RPBE + harmonic transition-state theory on rescaled r2SCAN geometries and vibrations predicts that I_i diffusion in tantalum(III) nitride (P-62m, #189) (I on the N site with that atom kicked out in the ground state, along the fastest diffusion direction, [001]) (remark: not checked against measurements; the small cell strains the interstitial, raising its energy; the small cell strains the saddle, raising its energy; one saddle of the network is mostly a move of host atoms, with an assumed prefactor; a lower path may have been missed; most of the impurity would be trapped at vacancies, so a measured diffusivity would be lower) has a log10 of the diffusivity in m²/s (100 °C) of -56.7, a log10 of the diffusivity in m²/s (400 °C) of -34.5, a log10 of the diffusivity in m²/s (800 °C) of -24.3, an activation energy of diffusion (Arrhenius slope at 400 °C) of 3.68 eV and a log10 of the diffusion prefactor D0 in m²/s (400 °C) of -7.0.
r2SCAN on r2SCAN+rVV10 geometries gives an unsupported slab model of β-Ga2O3(100) built from 6 cation layers of the C2/m crystal (indexed on a 12.2 × 3.0 × 5.8 Å cell, 2×1 cell, bare, doped with 1 Mg for Ga and 1 interstitial H per 35 Å² cell, dopants in the middle layers) (remark: not checked against measurements) a solution energy (taking up rock-salt MgO and H2O and giving off β-Ga2O3) of -0.092 eV per Mg and a magnitude of the change on doping in the vacuum-level step of 0.17 eV.